Relaxed structures from a DFT study of the reaction O-SiHCl2* + H2O → O-SiCl2(OH)* + H2 (co-reactant's ligand exchange; following O-H* + SiHCl3 → O-SiHCl2* + HCl; the grafted Si is bonded to one O of the surface) on α-cristobalite SiO2(101) with 4.9 single silanols per nm²

They can include metastable forms, forms that only their symmetry keeps from distorting, and reference structures, such as a clean host or a free molecule. Many lattices were held, and may come from another functional. Learned potentials proposed many of the starting structures, and made any amorphous part.

A slab (2 Cl, 18 H, 65 O and 33 Si atoms), relaxed in r2SCAN+rVV10 with the first 40 atoms held:
118
Lattice="12.8567 0 0 -2.0524 12.6918 0 0 0 25" pbc="T T F"
H 7.08 2.814 6
H 3.353 5.987 6
H -0.375 9.16 6
H 8.755 12.333 6
H 1.73 0.184 6.474
H 10.859 3.357 6.474
H 7.132 6.53 6.474
H 3.405 9.703 6.474
O 5.86 1.102 7.332
O 2.133 4.275 7.332
O 11.262 7.448 7.332
O 7.535 10.621 7.332
Si 6.589 2.542 7.355
Si 2.862 5.715 7.355
Si -0.866 8.888 7.355
Si 8.264 12.061 7.355
Si 2.254 0.294 7.843
O 9.266 0.518 7.774
Si 11.383 3.467 7.843
O 5.539 3.691 7.774
Si 7.656 6.64 7.843
O 1.812 6.864 7.774
Si 3.929 9.813 7.843
O 10.942 10.037 7.774
O 0 2.816 7.898
O 9.129 5.989 7.898
O 5.402 9.162 7.898
O 1.675 12.335 7.898
Si 5.232 0.017 8.345
O 2.383 1.84 8.29
Si 1.505 3.19 8.345
O 11.512 5.013 8.29
Si 10.634 6.363 8.345
O 7.785 8.186 8.29
Si 6.907 9.536 8.345
O 4.058 11.358 8.29
O 7.806 2.577 8.414
O 4.078 5.75 8.414
O 0.351 8.923 8.414
O 9.48 12.096 8.414
Si 9.109 1.722 8.848
O 10.411 2.677 8.864
Si 5.379 4.893 8.853
O 6.68 5.849 8.865
Si 1.65 8.064 8.854
O 2.952 9.022 8.868
Si 10.774 11.238 8.851
O -0.771 12.185 8.869
O 5.253 0.616 9.845
O 1.546 3.815 9.833
O 10.677 7.018 9.815
O 6.905 10.171 9.829
O 8.938 1.153 10.347
O 1.455 7.477 10.347
O 10.512 10.679 10.342
O 5.195 4.316 10.351
O 0.166 2.082 11.235
O 9.227 5.321 11.183
Si 10.007 6.739 11.25
Si 4.619 0.396 11.309
Si 0.899 3.527 11.279
O 5.469 8.532 11.295
Si 6.27 9.942 11.293
O 1.755 11.685 11.347
O 3.613 1.619 11.627
O -0.152 4.703 11.626
O 8.978 7.931 11.596
O 5.273 11.157 11.657
Si 9.451 1.373 11.868
Si 5.707 4.531 11.874
Si 1.935 7.646 11.885
O -0.333 10.155 11.939
Si 11.052 10.81 11.86
O 10.914 0.73 12.089
O 7.177 3.908 12.093
O 3.414 7.043 12.108
O 9.583 2.938 12.248
O 5.82 6.098 12.249
Si 8.721 4.299 12.343
O 2.041 9.207 12.299
O -1.637 12.358 12.313
O 5.784 0.427 12.43
Si 12.461 1.066 12.375
O 2.051 3.556 12.418
O 11.171 6.734 12.372
Si 4.948 7.45 12.387
O 7.46 9.945 12.385
Si 1.169 10.561 12.356
O 8.394 0.622 12.818
Si 3.406 2.749 12.773
O 4.669 3.753 12.843
Si -0.384 5.851 12.75
O 0.899 6.834 12.826
Si 8.75 9.044 12.753
O 10.044 10.015 12.842
Si 5.089 12.305 12.786
O -0.205 1.773 13.832
O 8.922 5.024 13.789
O 5.089 8.076 13.889
O 1.278 11.052 13.905
H 0.664 1.689 14.245
O 3.12 2.036 14.211
H 9.798 4.932 14.19
O -0.751 5.157 14.175
H 5.994 8.187 14.218
O 8.378 8.313 14.157
O 4.919 11.604 14.222
H 1.089 11.961 14.16
H -0.393 4.278 14.348
H 8.694 7.409 14.285
H 3.863 1.803 14.782
H 3.867 9.313 14.943
H 2.587 10.189 14.98
O 3.368 9.934 15.502
Si 4.658 11.853 15.806
Cl 7.919 0.821 16.193
Cl 2.8 12.68 16.248
H 5.185 10.887 16.761

A slab (2 Cl, 18 H, 65 O and 33 Si atoms), relaxed in r2SCAN+rVV10 with the first 40 atoms held:
118
Lattice="12.8567 0 0 -2.0524 12.6918 0 0 0 25" pbc="T T F"
H 7.08 2.814 6
H 3.353 5.987 6
H -0.375 9.16 6
H 8.755 12.333 6
H 1.73 0.184 6.474
H 10.859 3.357 6.474
H 7.132 6.53 6.474
H 3.405 9.703 6.474
O 5.86 1.102 7.332
O 2.133 4.275 7.332
O 11.262 7.448 7.332
O 7.535 10.621 7.332
Si 6.589 2.542 7.355
Si 2.862 5.715 7.355
Si -0.866 8.888 7.355
Si 8.264 12.061 7.355
Si 2.254 0.294 7.843
O 9.266 0.518 7.774
Si 11.383 3.467 7.843
O 5.539 3.691 7.774
Si 7.656 6.64 7.843
O 1.812 6.864 7.774
Si 3.929 9.813 7.843
O 10.942 10.037 7.774
O 0 2.816 7.898
O 9.129 5.989 7.898
O 5.402 9.162 7.898
O 1.675 12.335 7.898
Si 5.232 0.017 8.345
O 2.383 1.84 8.29
Si 1.505 3.19 8.345
O 11.512 5.013 8.29
Si 10.634 6.363 8.345
O 7.785 8.186 8.29
Si 6.907 9.536 8.345
O 4.058 11.358 8.29
O 7.806 2.577 8.414
O 4.078 5.75 8.414
O 0.351 8.923 8.414
O 9.48 12.096 8.414
Si 9.109 1.721 8.845
Si 10.777 11.24 8.846
O 10.41 2.676 8.864
Si 5.378 4.892 8.853
O 6.68 5.848 8.865
Si 1.647 8.064 8.85
O 2.951 9.02 8.87
O -0.77 12.188 8.867
O 5.278 0.621 9.844
O 1.566 3.824 9.828
O 10.653 7.015 9.821
O 6.913 10.147 9.842
O 8.939 1.127 10.334
O 5.191 4.306 10.347
O 1.418 7.481 10.339
O 10.535 10.684 10.339
O 0.176 2.09 11.204
Si 4.662 0.372 11.308
Si 0.922 3.526 11.273
O 9.24 5.349 11.254
Si 10.027 6.762 11.287
O 5.497 8.512 11.342
Si 6.315 9.907 11.323
O 1.831 11.642 11.323
O 3.631 1.567 11.647
O -0.121 4.699 11.634
O 9.024 7.963 11.67
O 5.318 11.134 11.688
Si 9.485 1.366 11.838
Si -1.753 10.837 11.842
Si 5.731 4.504 11.864
Si 1.956 7.61 11.858
O -0.285 10.165 11.914
O 10.944 0.705 12.047
O 7.196 3.857 12.046
O 3.433 6.982 11.981
O 9.626 2.932 12.185
Si 12.484 1.068 12.341
O 5.842 6.063 12.256
O 2.084 9.168 12.301
Si 1.224 10.53 12.326
O -1.566 12.388 12.281
O 5.824 0.4 12.437
O 2.076 3.518 12.411
Si 8.728 4.27 12.353
O 11.227 6.744 12.369
Si 4.944 7.4 12.392
O 7.5 9.93 12.415
O 8.437 0.635 12.822
Si 3.433 2.719 12.77
O 4.699 3.713 12.837
Si -0.349 5.845 12.761
O 0.947 6.814 12.837
Si 8.828 9.094 12.824
Si 5.145 12.305 12.786
O 10.106 10.086 12.851
O -0.211 1.779 13.803
O 8.836 4.869 13.851
O 5.089 7.917 13.914
O 1.351 11.038 13.879
H 1.053 11.919 14.129
H 0.65 1.699 14.23
O 3.165 2.012 14.22
O -0.701 5.147 14.185
H 9.711 5.086 14.198
H -0.452 4.221 14.295
H 4.42 8.493 14.326
O 8.712 8.474 14.305
O 5.036 11.679 14.266
H 7.917 7.991 14.556
H 3.917 1.894 14.808
H 2.558 10.034 14.822
O 3.412 9.791 15.234
Si 4.33 11.086 15.571
H 6.633 6.716 15.813
H 7.197 6.814 16.292
Cl 3.164 12.562 16.387
Cl 5.739 10.507 16.883

A slab (2 Cl, 18 H, 65 O and 33 Si atoms), relaxed in r2SCAN+rVV10 with the first 40 atoms held:
118
Lattice="12.8567 0 0 -2.0524 12.6918 0 0 0 25" pbc="T T F"
H 7.08 2.814 6
H 3.353 5.987 6
H -0.375 9.16 6
H 8.755 12.333 6
H 1.73 0.184 6.474
H 10.859 3.357 6.474
H 7.132 6.53 6.474
H 3.405 9.703 6.474
O 5.86 1.102 7.332
O 2.133 4.275 7.332
O 11.262 7.448 7.332
O 7.535 10.621 7.332
Si 6.589 2.542 7.355
Si 2.862 5.715 7.355
Si -0.866 8.888 7.355
Si 8.264 12.061 7.355
Si 2.254 0.294 7.843
O 9.266 0.518 7.774
Si 11.383 3.467 7.843
O 5.539 3.691 7.774
Si 7.656 6.64 7.843
O 1.812 6.864 7.774
Si 3.929 9.813 7.843
O 10.942 10.037 7.774
O 0 2.816 7.898
O 9.129 5.989 7.898
O 5.402 9.162 7.898
O 1.675 12.335 7.898
Si 5.232 0.017 8.345
O 2.383 1.84 8.29
Si 1.505 3.19 8.345
O 11.512 5.013 8.29
Si 10.634 6.363 8.345
O 7.785 8.186 8.29
Si 6.907 9.536 8.345
O 4.058 11.358 8.29
O 7.806 2.577 8.414
O 4.078 5.75 8.414
O 0.351 8.923 8.414
O 9.48 12.096 8.414
Si 9.109 1.723 8.847
O 10.41 2.678 8.864
Si 5.378 4.892 8.856
O 6.68 5.849 8.865
Si 1.647 8.064 8.85
O 2.955 9.016 8.869
Si 10.778 11.238 8.854
O -0.773 12.191 8.866
O 5.265 0.631 9.837
O 1.542 3.835 9.822
O 10.675 7.013 9.817
O 6.898 10.155 9.841
O 8.939 1.153 10.346
O 1.418 7.476 10.337
O 10.556 10.672 10.349
O 5.191 4.325 10.359
O 0.125 2.134 11.223
O 9.176 5.363 11.199
Si 9.986 6.765 11.248
Si 4.599 0.386 11.284
Si 0.88 3.567 11.262
O 5.468 8.521 11.325
Si 6.269 9.931 11.31
O 1.744 11.674 11.273
O 3.588 1.608 11.597
O -0.161 4.755 11.598
O 8.981 7.981 11.574
O 5.268 11.147 11.678
Si 9.436 1.4 11.867
Si 5.667 4.522 11.897
Si 1.905 7.665 11.867
Si 11.07 10.85 11.876
O -0.319 10.209 12.043
O 10.895 0.768 12.127
O 7.147 3.922 12.133
O 3.374 7.025 12.059
O 9.558 2.968 12.229
O 5.768 6.087 12.296
O 2.049 9.223 12.262
O -1.651 12.411 12.279
O 5.756 0.413 12.417
Si 12.449 1.112 12.373
O 2.039 3.598 12.392
Si 8.691 4.325 12.352
O 11.138 6.748 12.385
Si 4.894 7.439 12.387
O 7.444 9.94 12.42
Si 1.212 10.606 12.379
Si 3.355 2.723 12.749
Si -0.402 5.879 12.741
O 8.364 0.654 12.811
O 4.627 3.72 12.843
O 0.867 6.88 12.833
Si 8.767 9.068 12.761
O 10.032 10.074 12.844
Si 5.07 12.321 12.774
O -0.182 1.821 13.825
O 8.92 5.027 13.807
O 1.416 11.259 13.844
O 4.928 8.071 13.895
H 0.72 1.766 14.176
O 3.004 1.99 14.161
H 9.823 4.974 14.156
O -0.75 5.15 14.157
H 8.719 7.374 14.224
O 8.474 8.306 14.163
O 4.915 11.674 14.249
H 3.381 1.113 14.311
H -0.418 4.252 14.283
H 5.782 8.324 14.273
H 1.951 10.703 14.46
H 3.609 9.088 14.764
O 2.995 9.615 15.31
Si 5.329 11.718 15.806
H 2.608 8.989 15.931
Cl 8.627 0.599 16.158
Cl 6.344 10.008 16.267
H 4.158 11.854 16.669

A slab (2 Cl, 18 H, 65 O and 33 Si atoms), relaxed in r2SCAN+rVV10 with the first 40 atoms held:
118
Lattice="12.8567 0 0 -2.0524 12.6918 0 0 0 25" pbc="T T F"
H 7.08 2.814 6
H 3.353 5.987 6
H -0.375 9.16 6
H 8.755 12.333 6
H 1.73 0.184 6.474
H 10.859 3.357 6.474
H 7.132 6.53 6.474
H 3.405 9.703 6.474
O 5.86 1.102 7.332
O 2.133 4.275 7.332
O 11.262 7.448 7.332
O 7.535 10.621 7.332
Si 6.589 2.542 7.355
Si 2.862 5.715 7.355
Si -0.866 8.888 7.355
Si 8.264 12.061 7.355
Si 2.254 0.294 7.843
O 9.266 0.518 7.774
Si 11.383 3.467 7.843
O 5.539 3.691 7.774
Si 7.656 6.64 7.843
O 1.812 6.864 7.774
Si 3.929 9.813 7.843
O 10.942 10.037 7.774
O 0 2.816 7.898
O 9.129 5.989 7.898
O 5.402 9.162 7.898
O 1.675 12.335 7.898
Si 5.232 0.017 8.345
O 2.383 1.84 8.29
Si 1.505 3.19 8.345
O 11.512 5.013 8.29
Si 10.634 6.363 8.345
O 7.785 8.186 8.29
Si 6.907 9.536 8.345
O 4.058 11.358 8.29
O 7.806 2.577 8.414
O 4.078 5.75 8.414
O 0.351 8.923 8.414
O 9.48 12.096 8.414
Si 9.11 1.723 8.845
O 10.409 2.68 8.863
Si 5.378 4.892 8.854
O 6.679 5.85 8.865
Si 1.648 8.065 8.851
O 2.955 9.017 8.869
Si 10.778 11.237 8.855
O -0.774 12.191 8.866
O 5.26 0.621 9.844
O 1.536 3.835 9.823
O 10.663 7.022 9.816
O 6.91 10.16 9.834
O 8.944 1.152 10.342
O 1.43 7.475 10.339
O 5.192 4.317 10.353
O 10.556 10.671 10.352
O 0.104 2.149 11.232
O 9.154 5.39 11.203
Si 9.974 6.786 11.25
Si 4.584 0.389 11.291
Si 0.87 3.576 11.264
O 5.434 8.554 11.307
Si 6.25 9.956 11.289
O 1.703 11.692 11.28
O 3.596 1.631 11.599
O -0.165 4.772 11.593
O 8.972 8.003 11.587
O 5.267 11.196 11.613
Si 9.425 1.42 11.864
Si 5.665 4.533 11.889
Si 1.901 7.681 11.873
Si 11.054 10.86 11.884
O 10.877 0.781 12.148
O 7.14 3.932 12.142
O 3.371 7.05 12.098
O -0.341 10.213 12.074
O 9.558 2.992 12.205
O 5.773 6.106 12.253
O 2.037 9.241 12.254
O -1.666 12.423 12.275
O 5.727 0.389 12.443
Si 12.434 1.123 12.382
O 2.028 3.607 12.394
Si 8.684 4.341 12.352
O 11.128 6.762 12.384
Si 4.901 7.457 12.376
O 7.411 9.965 12.412
Si 1.192 10.618 12.392
Si -0.411 5.894 12.738
O 8.325 0.706 12.8
Si 3.352 2.744 12.751
O 4.616 3.753 12.842
O 0.857 6.896 12.834
Si 8.734 9.099 12.761
Si 5.069 12.329 12.753
O 10.004 10.095 12.851
O -0.184 1.826 13.835
O 8.921 5.03 13.812
O 5.012 8.075 13.889
O 1.409 11.262 13.857
H 0.72 1.768 14.179
O 3.003 2.019 14.166
H 9.826 4.978 14.153
O -0.762 5.165 14.153
H 5.908 8.206 14.232
O 8.385 8.349 14.162
O 4.994 11.615 14.203
H -0.419 4.273 14.288
H 8.714 7.449 14.281
H 3.43 1.175 14.357
H 1.972 10.723 14.463
H 3.649 9.116 14.78
O 3.019 9.631 15.317
Cl 7.708 12.006 15.452
Si 5.771 11.389 15.6
H 2.594 8.989 15.894
H 5.776 9.97 15.962
Cl 4.841 12.46 17.054

A slab (2 Cl, 18 H, 65 O and 33 Si atoms), relaxed in r2SCAN+rVV10 with the first 40 atoms held:
118
Lattice="12.8567 0 0 -2.0524 12.6918 0 0 0 25" pbc="T T F"
H 7.08 2.814 6
H 3.353 5.987 6
H -0.375 9.16 6
H 8.755 12.333 6
H 1.73 0.184 6.474
H 10.859 3.357 6.474
H 7.132 6.53 6.474
H 3.405 9.703 6.474
O 5.86 1.102 7.332
O 2.133 4.275 7.332
O 11.262 7.448 7.332
O 7.535 10.621 7.332
Si 6.589 2.542 7.355
Si 2.862 5.715 7.355
Si -0.866 8.888 7.355
Si 8.264 12.061 7.355
Si 2.254 0.294 7.843
O 9.266 0.518 7.774
Si 11.383 3.467 7.843
O 5.539 3.691 7.774
Si 7.656 6.64 7.843
O 1.812 6.864 7.774
Si 3.929 9.813 7.843
O 10.942 10.037 7.774
O 0 2.816 7.898
O 9.129 5.989 7.898
O 5.402 9.162 7.898
O 1.675 12.335 7.898
Si 5.232 0.017 8.345
O 2.383 1.84 8.29
Si 1.505 3.19 8.345
O 11.512 5.013 8.29
Si 10.634 6.363 8.345
O 7.785 8.186 8.29
Si 6.907 9.536 8.345
O 4.058 11.358 8.29
O 7.806 2.577 8.414
O 4.078 5.75 8.414
O 0.351 8.923 8.414
O 9.48 12.096 8.414
Si 1.643 8.063 8.849
Si 10.779 11.239 8.847
Si 9.11 1.723 8.852
O 10.411 2.678 8.865
Si 5.378 4.893 8.858
O 6.681 5.849 8.864
O 2.953 9.014 8.87
O -0.771 12.19 8.868
O 5.254 0.63 9.839
O 1.552 3.842 9.817
O 10.689 7.02 9.813
O 6.916 10.126 9.853
O 1.366 7.479 10.327
O 10.556 10.667 10.34
O 8.95 1.167 10.362
O 5.202 4.328 10.363
O 0.171 2.108 11.207
O 9.225 5.337 11.185
Si 10.023 6.744 11.247
Si 4.64 0.388 11.31
Si 0.903 3.552 11.258
Si 6.303 9.908 11.333
O 1.828 11.651 11.332
O 5.489 8.518 11.393
O -0.162 4.714 11.606
O 9.005 7.945 11.595
O 3.611 1.583 11.657
O 5.333 11.156 11.671
Si 1.925 7.612 11.838
Si -1.746 10.841 11.849
Si 9.469 1.398 11.881
Si 5.688 4.536 11.899
O 3.392 6.957 11.895
O -0.283 10.18 11.981
O 10.935 0.771 12.117
O 7.171 3.931 12.119
O 9.578 2.963 12.266
Si 8.713 4.324 12.349
O 5.783 6.091 12.316
O 2.064 9.164 12.278
O -1.608 12.394 12.266
O 5.829 0.437 12.407
Si 12.493 1.097 12.363
O 2.063 3.593 12.383
O 11.178 6.737 12.378
Si 4.855 7.42 12.417
O 7.497 9.919 12.433
Si 1.244 10.55 12.363
Si -0.377 5.849 12.744
Si 8.83 9.063 12.749
O 8.424 0.638 12.848
Si 3.38 2.739 12.772
O 4.664 3.716 12.847
O 0.911 6.822 12.828
O 10.091 10.064 12.836
Si 5.122 12.314 12.773
O -0.124 1.797 13.816
O 8.934 5.067 13.791
O 1.393 11.219 13.84
O 4.678 7.971 13.907
H 9.836 5.01 14.143
H 0.785 1.756 14.152
O 2.998 2.079 14.21
O -0.749 5.137 14.162
H 8.691 7.342 14.167
O 8.647 8.31 14.191
O 4.946 11.62 14.224
H -0.401 4.249 14.31
H 5.359 8.389 14.482
H 3.594 1.415 14.578
H 1.324 10.634 14.599
H 7.294 8.884 15.216
O 6.415 9.102 15.589
Si 4.773 11.858 15.799
Cl 5.502 0.716 16.102
H 6.391 8.683 16.455
H 4.22 10.675 16.456
Cl 6.527 12.409 16.66

A slab (2 Cl, 18 H, 65 O and 33 Si atoms), relaxed in r2SCAN+rVV10 with the first 40 atoms held:
118
Lattice="12.8567 0 0 -2.0524 12.6918 0 0 0 25" pbc="T T F"
H 7.08 2.814 6
H 3.353 5.987 6
H -0.375 9.16 6
H 8.755 12.333 6
H 1.73 0.184 6.474
H 10.859 3.357 6.474
H 7.132 6.53 6.474
H 3.405 9.703 6.474
O 5.86 1.102 7.332
O 2.133 4.275 7.332
O 11.262 7.448 7.332
O 7.535 10.621 7.332
Si 6.589 2.542 7.355
Si 2.862 5.715 7.355
Si -0.866 8.888 7.355
Si 8.264 12.061 7.355
Si 2.254 0.294 7.843
O 9.266 0.518 7.774
Si 11.383 3.467 7.843
O 5.539 3.691 7.774
Si 7.656 6.64 7.843
O 1.812 6.864 7.774
Si 3.929 9.813 7.843
O 10.942 10.037 7.774
O 0 2.816 7.898
O 9.129 5.989 7.898
O 5.402 9.162 7.898
O 1.675 12.335 7.898
Si 5.232 0.017 8.345
O 2.383 1.84 8.29
Si 1.505 3.19 8.345
O 11.512 5.013 8.29
Si 10.634 6.363 8.345
O 7.785 8.186 8.29
Si 6.907 9.536 8.345
O 4.058 11.358 8.29
O 7.806 2.577 8.414
O 4.078 5.75 8.414
O 0.351 8.923 8.414
O 9.48 12.096 8.414
Si 9.109 1.72 8.847
Si 5.378 4.891 8.85
Si 10.78 11.24 8.844
O 10.407 2.679 8.866
O 6.68 5.847 8.868
Si 1.648 8.065 8.854
O 2.955 9.018 8.869
O -0.772 12.193 8.866
O 5.267 0.643 9.834
O 1.557 3.85 9.813
O 10.636 7.013 9.825
O 6.923 10.14 9.845
O 8.947 1.13 10.343
O 5.189 4.285 10.337
O 10.562 10.661 10.33
O 1.422 7.499 10.351
O 0.135 2.149 11.196
Si 4.641 0.386 11.296
Si 0.898 3.575 11.253
O 9.21 5.376 11.281
Si 10.008 6.791 11.292
O 5.484 8.525 11.343
Si 6.314 9.914 11.324
O 1.83 11.649 11.286
O 3.608 1.577 11.647
O -0.141 4.757 11.6
O 9.01 7.988 11.689
O 5.318 11.149 11.656
Si -1.733 10.866 11.832
Si 9.478 1.363 11.855
Si 5.691 4.488 11.862
Si 1.955 7.648 11.874
O 3.427 7.008 11.999
O -0.273 10.192 11.964
O 10.942 0.737 12.099
O 7.165 3.859 12.087
O 9.598 2.938 12.197
O 5.825 6.05 12.232
O -1.561 12.432 12.2
Si 12.495 1.102 12.336
Si 8.7 4.268 12.34
O 2.079 9.199 12.323
O 5.822 0.431 12.406
O 2.06 3.591 12.378
O 11.203 6.774 12.379
Si 4.947 7.405 12.387
O 7.488 9.943 12.429
Si 1.243 10.582 12.355
Si -0.361 5.882 12.746
O 8.425 0.627 12.835
Si 3.373 2.729 12.762
O 4.658 3.711 12.837
O 0.934 6.845 12.846
Si 8.836 9.137 12.838
O 10.095 10.149 12.836
Si 5.118 12.306 12.757
O -0.137 1.785 13.8
O 1.369 11.308 13.806
O 8.847 4.862 13.866
O 5.078 7.954 13.9
H 0.769 1.743 14.141
O 2.997 2.066 14.201
H 9.756 5.043 14.156
O -0.745 5.155 14.155
O 4.953 11.623 14.218
H -0.399 4.265 14.296
O 8.776 8.551 14.329
H 3.522 1.314 14.501
H 5.671 7.432 14.47
H 8.101 7.911 14.618
H 1.564 10.757 14.573
H 7.634 5.842 14.729
O 7.1 6.528 15.187
Si 4.488 11.656 15.744
Cl 5.469 0.671 16.112
H 7.164 6.331 16.126
Cl 3.291 10.051 16.153
H 5.627 11.618 16.663

A slab (2 Cl, 16 H, 64 O and 33 Si atoms), relaxed in r2SCAN+rVV10 with the first 40 atoms held:
115
Lattice="12.8567 0 0 -2.0524 12.6918 0 0 0 25" pbc="T T F"
H 7.08 2.814 6
H 3.353 5.987 6
H -0.375 9.16 6
H 8.755 12.333 6
H 1.73 0.184 6.474
H 10.859 3.357 6.474
H 7.132 6.53 6.474
H 3.405 9.703 6.474
O 5.86 1.102 7.332
O 2.133 4.275 7.332
O 11.262 7.448 7.332
O 7.535 10.621 7.332
Si 6.589 2.542 7.355
Si 2.862 5.715 7.355
Si -0.866 8.888 7.355
Si 8.264 12.061 7.355
Si 2.254 0.294 7.843
O 9.266 0.518 7.774
Si 11.383 3.467 7.843
O 5.539 3.691 7.774
Si 7.656 6.64 7.843
O 1.812 6.864 7.774
Si 3.929 9.813 7.843
O 10.942 10.037 7.774
O 0 2.816 7.898
O 9.129 5.989 7.898
O 5.402 9.162 7.898
O 1.675 12.335 7.898
Si 5.232 0.017 8.345
O 2.383 1.84 8.29
Si 1.505 3.19 8.345
O 11.512 5.013 8.29
Si 10.634 6.363 8.345
O 7.785 8.186 8.29
Si 6.907 9.536 8.345
O 4.058 11.358 8.29
O 7.806 2.577 8.414
O 4.078 5.75 8.414
O 0.351 8.923 8.414
O 9.48 12.096 8.414
Si 9.108 1.721 8.849
Si 10.775 11.239 8.85
O 10.41 2.676 8.866
Si 5.379 4.893 8.851
O 6.68 5.849 8.866
Si 1.651 8.065 8.857
O 2.954 9.021 8.866
O -0.772 12.188 8.869
O 5.261 0.633 9.837
O 1.539 3.814 9.835
O 10.667 7.018 9.817
O 6.913 10.17 9.829
O 8.928 1.149 10.348
O 5.198 4.303 10.345
O 10.519 10.68 10.342
O 1.459 7.501 10.36
O 0.112 2.113 11.24
O 9.208 5.339 11.201
Si 4.597 0.394 11.284
Si 0.877 3.543 11.277
Si 9.992 6.756 11.253
O 5.463 8.538 11.292
Si 6.264 9.944 11.287
O 1.741 11.681 11.28
O 3.59 1.617 11.606
O -0.151 4.74 11.619
O 8.97 7.954 11.598
O 5.27 11.173 11.622
Si 9.424 1.375 11.873
Si 5.692 4.532 11.872
Si 1.934 7.686 11.901
Si 11.047 10.831 11.863
O -0.34 10.183 11.976
O 10.883 0.729 12.117
O 7.162 3.915 12.121
O 3.407 7.074 12.128
O 9.563 2.941 12.239
O 5.799 6.099 12.229
O 2.033 9.247 12.317
O -1.651 12.386 12.3
O 5.751 0.418 12.421
Si 12.431 1.083 12.378
O 2.025 3.546 12.422
Si 8.708 4.307 12.353
O 11.156 6.754 12.376
Si 4.948 7.464 12.401
O 7.444 9.959 12.391
Si 1.17 10.606 12.36
Si -0.389 5.885 12.746
O 8.355 0.634 12.829
Si 3.386 2.742 12.756
O 4.647 3.747 12.83
O 0.887 6.873 12.833
Si 8.741 9.068 12.756
O 10.027 10.049 12.843
Si 5.06 12.302 12.759
O -0.227 1.778 13.842
O 8.932 5.006 13.809
O 5.12 8.071 13.893
O 1.311 11.215 13.86
H 0.913 12.072 14.047
H 0.657 1.72 14.227
O 3.105 2.017 14.191
H 9.838 4.967 14.153
O -0.761 5.179 14.167
H 6.021 8.196 14.222
O 8.389 8.342 14.167
O 4.905 11.59 14.195
H -0.381 4.311 14.344
H 8.706 7.441 14.3
H 3.86 1.721 14.715
H 3.253 10.123 15.494
Si 4.176 11.248 15.583
Cl 5.2 0.231 16.218
Cl 5.607 10.85 16.967

A slab (2 Cl, 16 H, 64 O and 33 Si atoms), relaxed in r2SCAN+rVV10 with the first 40 atoms held:
115
Lattice="12.8567 0 0 -2.0524 12.6918 0 0 0 25" pbc="T T F"
H 7.08 2.814 6
H 3.353 5.987 6
H -0.375 9.16 6
H 8.755 12.333 6
H 1.73 0.184 6.474
H 10.859 3.357 6.474
H 7.132 6.53 6.474
H 3.405 9.703 6.474
O 5.86 1.102 7.332
O 2.133 4.275 7.332
O 11.262 7.448 7.332
O 7.535 10.621 7.332
Si 6.589 2.542 7.355
Si 2.862 5.715 7.355
Si -0.866 8.888 7.355
Si 8.264 12.061 7.355
Si 2.254 0.294 7.843
O 9.266 0.518 7.774
Si 11.383 3.467 7.843
O 5.539 3.691 7.774
Si 7.656 6.64 7.843
O 1.812 6.864 7.774
Si 3.929 9.813 7.843
O 10.942 10.037 7.774
O 0 2.816 7.898
O 9.129 5.989 7.898
O 5.402 9.162 7.898
O 1.675 12.335 7.898
Si 5.232 0.017 8.345
O 2.383 1.84 8.29
Si 1.505 3.19 8.345
O 11.512 5.013 8.29
Si 10.634 6.363 8.345
O 7.785 8.186 8.29
Si 6.907 9.536 8.345
O 4.058 11.358 8.29
O 7.806 2.577 8.414
O 4.078 5.75 8.414
O 0.351 8.923 8.414
O 9.48 12.096 8.414
Si 10.778 11.239 8.848
Si 9.109 1.721 8.851
O 10.41 2.677 8.865
Si 5.378 4.892 8.854
O 6.68 5.848 8.867
Si 1.647 8.065 8.851
O 2.955 9.016 8.869
O -0.771 12.19 8.867
O 5.265 0.635 9.837
O 1.553 3.841 9.818
O 10.665 7.012 9.82
O 6.922 10.146 9.842
O 1.411 7.496 10.345
O 10.549 10.666 10.337
O 8.942 1.148 10.352
O 5.184 4.312 10.351
O 0.147 2.12 11.203
O 9.218 5.337 11.216
Si 4.632 0.372 11.295
Si 0.896 3.555 11.256
Si 10.008 6.751 11.267
O 5.504 8.502 11.32
Si 6.318 9.903 11.32
O 1.813 11.638 11.278
O 3.601 1.563 11.646
O -0.151 4.731 11.604
O 8.996 7.95 11.629
O 5.313 11.124 11.671
Si 11.096 10.845 11.849
Si 9.459 1.376 11.872
Si 5.682 4.497 11.882
Si 1.926 7.642 11.871
O 3.399 6.998 12.006
O -0.294 10.183 11.97
O 10.925 0.749 12.11
O 7.162 3.889 12.09
O 9.571 2.941 12.248
O -1.604 12.404 12.248
O 5.777 6.055 12.298
O 2.055 9.191 12.327
O 5.807 0.403 12.41
Si 12.48 1.095 12.352
O 2.059 3.582 12.38
Si 8.699 4.297 12.352
O 11.181 6.739 12.38
Si 4.917 7.422 12.37
O 7.496 9.917 12.421
Si 1.223 10.577 12.352
Si -0.377 5.855 12.75
O 8.409 0.612 12.835
Si 3.369 2.714 12.764
O 4.654 3.693 12.841
O 0.91 6.836 12.841
Si 8.825 9.068 12.799
O 10.079 10.088 12.841
Si 5.108 12.288 12.765
O -0.148 1.798 13.808
O 8.86 4.986 13.819
O 5.057 8.125 13.825
O 1.355 11.312 13.798
H 0.757 1.752 14.15
O 2.99 2.046 14.199
H 9.762 5.039 14.167
O -0.727 5.132 14.166
O 4.944 11.609 14.228
H -0.426 4.221 14.278
H 8.409 7.465 14.291
O 8.715 8.377 14.255
H 3.508 1.287 14.494
H 4.682 7.7 14.599
H 1.504 10.762 14.574
Si 4.466 11.599 15.749
Cl 3.268 9.97 16.107
Cl 5.419 0.581 16.16
H 5.594 11.529 16.678
